Calculated properties

Within PBE0@PBE, B₂NP (No. 187) is found to have a calculated smallest direct gap of 1.388 eV.
Within HSE, Zn2SSe (P3m1) is found to have a calculated smallest direct gap of 2.438 eV.
CaSrTi2O6 (Amm2) (-1% biaxial strain in the (001) plane) was studied in r²SCAN, where its calculated smallest direct gap equals 2.910 eV.
A two-dimensional (2D) nanosheet of germanium selenide (biaxially strained in plane by +3%) was studied in r2SCAN+rVV10 (remark: doubtful), where its calculated smallest direct gap equals 1.311 eV.
lead titanate (No. 99) (+3.6% (100) biaxial strain) was studied in rSCAN, where its calculated smallest direct gap equals 2.473 eV.
Within GW (G0W0@PBE), SiH (No. 164) ((0001) biaxial strain, ε∥ = -3%, ε⊥ = 0) is found to have a calculated smallest direct gap of 3.366 eV.
SrMgHfTiO6 (F-43m) was studied in HSE, where its calculated smallest direct gap equals 2.954 eV.
Within GW (G0W0@LDA), HfSSe (P3m1) (+1.5% shear strain between [0001] and [1-100]) is found to have a calculated smallest direct gap of 2.250 eV.
Within HSE06@PBE, ordered AlSb₀.₅As₀.₅ (No. 115) is found to have a calculated smallest direct gap of 1.309 eV.
SnSi₅ (No. 11) (-1% (001) biaxial strain) was studied in HSE03, where its calculated smallest direct gap equals 0.602 eV.
matlockite-type BaFCl (P4/nmm) (on the lattice of BaFBr) was studied in LDA, where its calculated smallest direct gap equals 5.206 eV.
Within GGA-PBE, NbLaPb₂O₆ (No. 12) (+1% (010) biaxial strain) is found to have a calculated smallest direct gap of 2.147 eV.
Within PBE0, CdZnTe2 (P3m1) is found to have a calculated smallest direct gap of 2.348 eV.
Within r²SCAN, Ga₂ScYN₄ (No. 8) (at a pressure of 9 GPa) is found to have a calculated smallest direct gap of 1.894 eV.
Within GGA-PBE, ordered FeGe₀.₂₅Si₀.₇₅ (No. 146) (remark: doubtful: the gap is so narrow that the bands may be crossed or inverted) is found to have a calculated smallest direct gap of 0.163 eV.
Within GGA-PBEsol, a two-dimensional (2D) nanosheet of ordered W₀.₅Mo₀.₅S₂ (biaxially strained in plane by +1%) is found to have a calculated smallest direct gap of 1.612 eV.